DFT results

Task: estimate the r²SCAN result for TiPd8 (I4/mmm).
Answer: shear modulus 60.3 GPa, Young's modulus 163 GPa, Poisson ratio 0.36, density 11.2 g/cm³, hydrostatic bulk modulus 189 GPa and universal anisotropy index 1.5